| formula | space group | functional | result |
|---|---|---|---|
| Tb3Al | Pm-3m | r²SCAN | mean Bader basin volume (Tb) 24.0 Å³; mean Bader basin volume (Al) 35.7 Å³ |
| Y2Ru3Si | R-3m | r²SCAN | mean Bader basin volume (Y) 14.4 Å³; mean Bader basin volume (Ru) 19.9 Å³; mean Bader basin volume (Si) 15.4 Å³ |
| Ba2Mg16Zn | R3m | r²SCAN | mean Bader basin volume (Ba) 32.0 Å³; mean Bader basin volume (Mg) 24.0 Å³; mean Bader basin volume (Zn) 36.9 Å³ |
| Na6VO5Br | F-43m | r²SCAN | mean Bader basin volume (Na) 9.6 Å³; mean Bader basin volume (V) 7.6 Å³; mean Bader basin volume (O) 20.9 Å³; mean Bader basin volume (Br) 48.3 Å³ |
| ZrCoPdAl | F-43m | r²SCAN | mean Bader basin volume (Zr) 13.1 Å³; mean Bader basin volume (Co) 16.7 Å³; mean Bader basin volume (Pd) 22.2 Å³; mean Bader basin volume (Al) 10.3 Å³ |
| Na3TcO5 | P3121 | r²SCAN | mean Bader basin volume (Na) 8.4 Å³; mean Bader basin volume (Tc) 9.8 Å³; mean Bader basin volume (O) 16.4 Å³ |
| Ru2TaGe | I4/mmm | r²SCAN | mean Bader basin volume (Ru) 16.3 Å³; mean Bader basin volume (Ta) 12.6 Å³; mean Bader basin volume (Ge) 13.7 Å³ |
| Zr5Pd4Zn | P4/mmm | r²SCAN | mean Bader basin volume (Zr) 15.1 Å³; mean Bader basin volume (Pd) 22.5 Å³; mean Bader basin volume (Zn) 19.4 Å³ |
| LiV2(PO4)(P2O7) | C2 | r2SCAN+U | mean Bader basin volume (Li) 4.4 Å³; mean Bader basin volume (V) 8.1 Å³; mean Bader basin volume (P) 2.7 Å³; mean Bader basin volume (O) 15.1 Å³ |
| RbMoH2Cl8 | P-1 | r2SCAN+U+rVV10 | mean Bader basin volume (Rb) 28.7 Å³; mean Bader basin volume (Mo) 11.2 Å³; mean Bader basin volume (H) 3.7 Å³; mean Bader basin volume (Cl) 30.6 Å³ |
| Co3Si4 | C2/m | r²SCAN | mean Bader basin volume (Co) 11.8 Å³; mean Bader basin volume (Si) 12.8 Å³ |
| RhPd3Si4 | Pm | r²SCAN | mean Bader basin volume (Rh) 17.0 Å³; mean Bader basin volume (Pd) 16.8 Å³; mean Bader basin volume (Si) 12.1 Å³ |
| BaMgGeS4 | P21/m | r2SCAN+rVV10 | mean Bader basin volume (Ba) 26.8 Å³; mean Bader basin volume (Mg) 6.3 Å³; mean Bader basin volume (Ge) 12.2 Å³; mean Bader basin volume (S) 30.8 Å³ |
| CaBi2TaO8 | Cmmm | r²SCAN | mean Bader basin volume (Ca) 11.6 Å³; mean Bader basin volume (Bi) 14.3 Å³; mean Bader basin volume (Ta) 9.2 Å³; mean Bader basin volume (O) 14.6 Å³ |
| CePa4O10 | I4/mmm | r²SCAN | mean Bader basin volume (Ce) 16.6 Å³; mean Bader basin volume (Pa) 16.0 Å³; mean Bader basin volume (O) 12.3 Å³ |
| BaAg2Se2 | I41/amd | r2SCAN+rVV10 | mean Bader basin volume (Ag) 26.2 Å³; mean Bader basin volume (Ba) 26.8 Å³; mean Bader basin volume (Se) 32.4 Å³ |